Calculated properties

c-indium oxide, F interstitial paired with a H interstitial, charge +1, spin 1/2, about C1 symmetry, nucleus: In with 6 O at 2.10 to 2.22 Å, 2.22 Å from the atom with the most spin
functional: HSE06
remark: the defect's images may have set the spin's place; the isotropic part lacks core polarization
smallest-magnitude principal component of the indium-115 hyperfine interaction: -216 MHz
intermediate-magnitude principal value of the ¹¹⁵In hyperfine tensor: -233 MHz
¹¹⁵In hyperfine A-tensor eigenvalue with the largest absolute value: -235 MHz

InGaZnO₄ (IGZO) (P2/m), Ir incorporated on the Ga sublattice, Ga and Zn ordered in rows, charge +3, spin 1/2, about Cs symmetry, nucleus: In with 6 O at 2.12 to 2.31 Å, 3.71 Å from the atom with the most spin, mean of 2 alike
functional: HSE06
remark: the isotropic part lacks core polarization
smallest-magnitude principal component of the indium-115 hyperfine interaction: -37.2 MHz
intermediate-magnitude principal value of the ¹¹⁵In hyperfine tensor: -44.1 MHz
¹¹⁵In hyperfine A-tensor eigenvalue with the largest absolute value: -44.5 MHz

Si (silicon), In substitutional paired with a C interstitial, charge 0, spin 1/2, about Cs symmetry, nucleus: In with 5 Si at 2.54 to 3.02 Å, part of the defect, 3.92 Å from the atom with the most spin
functional: HSE06
remark: sensitive to the k-mesh; rough, as it's sensitive to the k-mesh; the isotropic part lacks core polarization
smallest-magnitude principal component of the indium-115 hyperfine interaction: -1.63 MHz
intermediate-magnitude principal value of the ¹¹⁵In hyperfine tensor: -3.38 MHz
¹¹⁵In hyperfine A-tensor eigenvalue with the largest absolute value: -4.10 MHz

zinc-blende InP (F-43m), interstitial P, charge 0, spin 1/2, about Cs symmetry, nucleus: In with 4 P at 2.52 to 2.57 Å, 4.12 Å from the atom with the most spin
functional: HSE06
remark: the isotropic part lacks core polarization
smallest-magnitude principal component of the indium-115 hyperfine interaction: -35.3 MHz
intermediate-magnitude principal value of the ¹¹⁵In hyperfine tensor: -37.7 MHz
¹¹⁵In hyperfine A-tensor eigenvalue with the largest absolute value: -41.5 MHz

baddeleyite-type hafnium oxide, In incorporated on the Hf sublattice, charge 0, spin 1/2, about C1 symmetry, nucleus: In with 7 O at 2.09 to 2.49 Å, part of the defect, 2.49 Å from the atom with the most spin
functional: HSE06
remark: a lower, rearranged state exists; the isotropic part lacks core polarization
smallest-magnitude principal component of the indium-115 hyperfine interaction: -125 MHz
intermediate-magnitude principal value of the ¹¹⁵In hyperfine tensor: -133 MHz
¹¹⁵In hyperfine A-tensor eigenvalue with the largest absolute value: -134 MHz